formula & symmetry & method & result \\
\hline
AuCu$_{3}$I$_{6}$ & C2/m & r²SCAN+rVV10 & formation energy per atom -0.11 eV/atom \\
LaSbO$_{3}$ & P2$_{1}$/c & DFT-HSE06 & calculated direct band gap 4.22 eV \\